Task: estimate the HSE06 on r2SCAN geometries result for an O atom (bonded to 2 In and 1 Zn at 1.91 to 2.16 Å) in amorphous InGaZnO4 (cooled at 270 K/ps) (defect-free, quenched sample 5) (remark: such values missed their lab check; a learned potential made the glass).
Answer: ¹⁷O quadrupole coupling C_Q (eQV_zz/h) 2.38 MHz

Task: estimate the r2SCAN result for an O atom (bonded to 1 In and 2 Ga; 3.65 Å from the defect) at interstitial H (charge -1; as a hydroxyl; nearest metals Zn at 2.3 Å, Zn at 2.5 Å, In at 2.5 Å, In at 2.8 Å and Ga at 3.0 Å) in amorphous In-Ga-Zn-O (In:Ga:Zn = 3:1:1) (remark: such values missed their lab check; a learned potential made the glass; metals trap two of the electrons, and in HSE06 such forms are almost never as stable as charge +1; includes a lasting rearrangement of the glass).
Answer: ¹⁷O quadrupole coupling C_Q (eQV_zz/h) 4.02 MHz and EFG asymmetry parameter η 0.46

Task: estimate the LAK on r2SCAN geometries result for an O atom (bonded to 3 In and 1 Zn; 3.52 Å from the defect) at interstitial H (charge -1; as H on metal; nearest metals Zn at 1.7 Å, In at 2.0 Å, In at 3.0 Å, Zn at 3.1 Å and In at 3.5 Å) in amorphous In-Ga-Zn-O (In:Ga:Zn = 5:1:3) (remark: such values missed their lab check; a learned potential made the glass; usually not the lowest form at this charge).
Answer: ¹⁷O quadrupole coupling C_Q (eQV_zz/h) 0.68 MHz

Q: What does r2SCAN give for an O atom (bonded to 2 In and 1 Ga; 3.73 Å from the defect) at interstitial H (charge -1; as H on metal; nearest metals In at 1.8 Å, In at 1.9 Å, Ga at 2.8 Å, Ga at 3.0 Å and Ga at 3.7 Å) in amorphous In-Ga oxide (In:Ga = 3:1) (remark: such values missed their lab check; a learned potential made the glass; usually not the lowest form at this charge)?
A: The ¹⁷O quadrupole coupling C_Q (eQV_zz/h) is 5.72 MHz and the EFG asymmetry parameter η is 0.06.

Q: What does HSE06 on r2SCAN geometries give for an O atom (bonded to 3 Ga; 3.46 Å from the defect) at an O vacancy (charge +2; the missing O was bonded to 3 Ga; nearest metals Ga at 2.0 Å, Ga at 2.2 Å, Ga at 2.3 Å, Ga at 3.2 Å and Ga at 3.9 Å) in amorphous indium gallium oxide with an atomic In:Ga ratio of 1:5 (remark: such values missed their lab check; a learned potential made the glass)?
A: The ¹⁷O quadrupole coupling C_Q (eQV_zz/h) is -4.88 MHz.

Task: estimate the r2SCAN result for an O atom (neighbours In at 2.11 Å (which has 6 O), In at 2.13 Å (4 O), In at 2.18 Å (6 O), In at 2.26 Å (5 O); 2.7 Å from the defect) at an O vacancy holding two H (charge 0; as two H on metals; the missing O was bonded to 4 In; nearest metals In at 2.1 Å, In at 2.2 Å, In at 2.3 Å, In at 2.3 Å and In at 3.4 Å) in amorphous In-Ga-Zn oxide (In:Ga:Zn = 10:1:1) (remark: such values missed their lab check; a learned potential made the glass).
Answer: ¹⁷O quadrupole coupling C_Q (eQV_zz/h) -1.94 MHz and EFG asymmetry parameter η 0.16

Q: What does LAK on r2SCAN geometries give for an O atom (bonded to 1 In and 2 Ga at 1.85 to 2.11 Å) in amorphous In-Ga-Zn-O (In:Ga:Zn = 2:2:1) (no defects, quench #7) (remark: such values missed their lab check; a learned potential made the glass)?
A: The ¹⁷O quadrupole coupling C_Q (eQV_zz/h) is 4.20 MHz.

Task: estimate the LAK on r2SCAN geometries result for an O atom (bonded to 2 Ga and 1 Zn; 3.21 Å from the defect) at interstitial H (charge -1; as a hydroxyl; nearest metals Ga at 2.5 Å, Ga at 2.5 Å, Zn at 2.5 Å, Zn at 2.6 Å and Zn at 2.8 Å) in amorphous gallium zinc oxide with an atomic Ga:Zn ratio of 1:1 (remark: such values missed their lab check; a learned potential made the glass; metals trap two of the electrons, and in HSE06 such forms are almost never as stable as charge +1).
Answer: ¹⁷O quadrupole coupling C_Q (eQV_zz/h) 5.26 MHz

Task: estimate the LAK on r2SCAN geometries result for an O atom (bonded to 1 In, 1 Ga and 2 Zn; to 1 In, 1 Ga and 3 Zn without the defect; 3.41 Å from the defect) at an O vacancy (charge +2; the missing O was bonded to 1 In and 2 Ga; nearest metals Ga at 2.6 Å, In at 2.7 Å, Ga at 2.8 Å, Zn at 3.3 Å and Ga at 3.3 Å) in amorphous In-Ga-Zn-O (In:Ga:Zn = 2:1:2) (remark: such values missed their lab check; a learned potential made the glass).
Answer: ¹⁷O quadrupole coupling C_Q (eQV_zz/h) 2.30 MHz

Task: estimate the r2SCAN result for an O atom (bonded to 1 Ga and 2 Zn at 1.83 to 2.00 Å) in amorphous In-Ga-Zn-O (In:Ga:Zn = 4:2:3) (no defects, quench #5) (remark: such values missed their lab check; a learned potential made the glass).
Answer: ¹⁷O quadrupole coupling C_Q (eQV_zz/h) 4.23 MHz and EFG asymmetry parameter η 0.24

Task: estimate the r2SCAN result for an O atom (bonded to 3 Ga; 3.43 Å from the defect) at interstitial H (charge -1; as a hydroxyl; nearest metals Ga at 2.4 Å, Ga at 2.4 Å, Ga at 2.8 Å, Ga at 3.2 Å and Ga at 3.4 Å) in amorphous form of Ga2O3 (remark: such values missed their lab check; a learned potential made the glass; metals trap two of the electrons, and in HSE06 such forms are almost never as stable as charge +1; includes a lasting rearrangement of the glass).
Answer: ¹⁷O quadrupole coupling C_Q (eQV_zz/h) 5.62 MHz and EFG asymmetry parameter η 0.07

Task: estimate the LAK on r2SCAN geometries result for an O atom (bonded to 1 In, 1 Ga and 2 Zn; 3.71 Å from the defect) at an O vacancy (charge 0; the missing O was bonded to 1 In and 2 Ga; nearest metals Ga at 1.4 Å, In at 1.7 Å, Ga at 2.9 Å, Zn at 3.3 Å and Ga at 3.4 Å) in amorphous In-Ga-Zn-O (In:Ga:Zn = 1:2:1) (remark: such values missed their lab check; a learned potential made the glass).
Answer: ¹⁷O quadrupole coupling C_Q (eQV_zz/h) -3.13 MHz

Q: What does r2SCAN give for an O atom (bonded to 4 Zn; 3.91 Å from the defect) at an O vacancy holding one H (charge -1; as H on metal; the missing O was bonded to 1 In and 3 Zn; nearest metals Zn at 1.8 Å, Zn at 2.2 Å, In at 2.3 Å, Zn at 2.5 Å and Zn at 3.1 Å) in amorphous indium zinc oxide with an atomic In:Zn ratio of 1:5 (remark: such values missed their lab check; a learned potential made the glass; it may ionize in a larger cell; metals trap two of the electrons, and in HSE06 such forms are almost never as stable as charge +1)?
A: The ¹⁷O quadrupole coupling C_Q (eQV_zz/h) is 1.16 MHz and the EFG asymmetry parameter η is 0.26.

Q: What does HSE06 on r2SCAN geometries give for an O atom (bonded to 1 Ga and 2 Zn; 3.55 Å from the defect) at an O vacancy holding one H (charge -1; as H on metal; the missing O was bonded to 1 In and 2 Zn; nearest metals Zn at 1.6 Å, Zn at 1.9 Å, In at 2.0 Å, Zn at 3.0 Å and Zn at 3.1 Å) in amorphous In-Ga-Zn-O (In:Ga:Zn = 1:1:2) (remark: such values missed their lab check; a learned potential made the glass; it may ionize in a larger cell; metals trap two of the electrons, and in HSE06 such forms are almost never as stable as charge +1; the sign means little, as η is near 1)?
A: The ¹⁷O quadrupole coupling C_Q (eQV_zz/h) is -4.34 MHz.

Task: estimate the LAK on r2SCAN geometries result for an O atom (bonded to 3 In; 3.19 Å from the defect) at an O vacancy (charge +2; the missing O was bonded to 4 In; nearest metals In at 2.3 Å, In at 2.5 Å, In at 2.6 Å, In at 2.7 Å and Zn at 3.2 Å) in amorphous indium zinc oxide with an atomic In:Zn ratio of 5:1 (remark: such values missed their lab check; a learned potential made the glass).
Answer: ¹⁷O quadrupole coupling C_Q (eQV_zz/h) 5.81 MHz

Task: estimate the HSE06 on r2SCAN geometries result for an O atom (bonded to 1 In and 2 Ga at 1.91 to 2.16 Å) in amorphous indium gallium oxide with an atomic In:Ga ratio of 1:1 (no defects, quench #3) (remark: such values missed their lab check; a learned potential made the glass).
Answer: ¹⁷O quadrupole coupling C_Q (eQV_zz/h) 3.65 MHz

Q: What does r2SCAN give for an O atom (bonded to 2 In and 1 Ga; 3.75 Å from the defect) at an O vacancy (charge 0; the missing O was bonded to 2 In and 1 Ga; nearest metals Ga at 1.6 Å, In at 1.7 Å, In at 2.2 Å, Zn at 3.8 Å and In at 3.9 Å) in amorphous In-Ga-Zn-O (In:Ga:Zn = 2:1:1) (remark: such values missed their lab check; a learned potential made the glass)?
A: The ¹⁷O quadrupole coupling C_Q (eQV_zz/h) is 5.05 MHz and the EFG asymmetry parameter η is 0.48.

Q: What does HSE06 on r2SCAN geometries give for an O atom (bonded to 4 Zn; 3.07 Å from the defect) at interstitial H (charge -1; as a hydroxyl; nearest metals In at 2.6 Å, Zn at 2.7 Å, In at 2.8 Å, Zn at 2.8 Å and Zn at 2.9 Å) in amorphous In-Zn oxide (In:Zn = 1:2) (remark: such values missed their lab check; a learned potential made the glass; metals trap two of the electrons, and in HSE06 such forms are almost never as stable as charge +1; includes a lasting rearrangement of the glass)?
A: The ¹⁷O quadrupole coupling C_Q (eQV_zz/h) is 2.42 MHz.

Task: estimate the r2SCAN result for an O atom (bonded to 1 Ga and 2 Zn; 2.66 Å from the defect) at interstitial H (charge -1; as a hydroxyl; nearest metals Zn at 2.5 Å, Ga at 2.5 Å, In at 2.6 Å, Zn at 2.6 Å and Zn at 2.9 Å) in amorphous In-Ga-Zn-O (In:Ga:Zn = 1:3:6) (remark: such values missed their lab check; a learned potential made the glass; metals trap two of the electrons, and in HSE06 such forms are almost never as stable as charge +1; includes a lasting rearrangement of the glass).
Answer: ¹⁷O quadrupole coupling C_Q (eQV_zz/h) 4.57 MHz and EFG asymmetry parameter η 0.11